gas-phase reaction Ru(cyclo[CHCHCHCHN])(EtCp) + Si(OH)(NH2)3 → Ru(OSi(NH2)3)(EtCp) + cyclo[CHCHCHCHNH], second reactant: a molecular model of a silanol on nitride; surface modeled: silicon nitride; ωB97X-D3(BJ); length of the first reactant's ruthenium–nitrogen bond undergoing reaction: 2.18 Å; BO_Mayer(Ru–N) of the reacting bond in reactant 1: 0.42; Hirshfeld atomic charge on ruthenium in reactant 1: 0.31 e; r(H-O) for the reacting bond of reactant 2: 0.96 Å; second-reactant Mayer bond order for the H–O bond that undergoes reaction: 0.94
gas-phase reaction Ru(EtCp)(dmpd) + Si(NH2)4 → Ru(NHSi(NH2)3)(EtCp) + Hdmpd, second reactant: a molecular model of an amino group; surface modeled: silicon nitride; Hdmpd: 2,4-dimethyl-1,3-pentadiene, dmpd: 2,4-dimethylpentadienyl; ωB97X-D3(BJ) (remark: the new group bends back onto the metal, which a surface may not allow); newly formed Ru–N bond distance in product 1: 1.97 Å; Mayer's bond order for the new ruthenium-nitrogen bond in the first-listed product: 0.65; Ru Hirshfeld charge (first product): 0.30 e
gas-phase reaction Ru(C2H5)Cp(CO)2 + cyclo[NHSiH2NHSiH2] → Ru(cyclo[NSiH2NHSiH2])Cp(CO)2 + C2H6, second reactant: a molecular model of a silazane ring of two Si; surface modeled: silicon nitride; ωB97X-D3(BJ); newly formed Ru–N bond distance in product 1: 2.06 Å; Mayer's bond order for the new ruthenium-nitrogen bond in the first-listed product: 0.70; Ru Hirshfeld charge (first product): 0.40 e; r(H–C) for the bond formed in the second product: 1.10 Å; Mayer bond order (MBO) of the newly formed H–C bond in the second product: 0.98
gaseous Ru(NH2)2, name: diamidoruthenium; ωB97X-D3(BJ) (remark: a ground state's spin is unsure); Ru(center)–N(ligand) distance: 1.876 Å; N–Ru–N valence angle: 130 deg
gas-phase protolysis Ru(C2H5)Cp(CO)2 + N2H4 → Ru(NH2NH)Cp(CO)2 + C2H6; ωB97X-D3(BJ); newly formed Ru–N bond distance in product 1: 2.06 Å; Mayer's bond order for the new ruthenium-nitrogen bond in the first-listed product: 0.96; Ru Hirshfeld charge (first product): 0.36 e; r(H–C) for the bond formed in the second product: 1.10 Å; Mayer bond order (MBO) of the newly formed H–C bond in the second product: 0.98
the gas-phase protolysis Ru(EtCp)(dmpd) + N2H4 → Ru(NH2NH)(EtCp) + Hdmpd, Hdmpd: 2,4-dimethyl-1,3-pentadiene, dmpd: 2,4-dimethylpentadienyl; ωB97X-D3(BJ); newly formed Ru–N bond distance in product 1: 1.89 Å; Mayer's bond order for the new ruthenium-nitrogen bond in the first-listed product: 1.02; Ru Hirshfeld charge (first product): 0.26 e; r(H–C) for the bond formed in the second product: 1.10 Å; Mayer bond order (MBO) of the newly formed H–C bond in the second product: 0.96
gaseous Ru(NH3)⁺, quartet, cation of: ammineruthenium; ωB97X-D3(BJ); d(Ru–N): 2.170 Å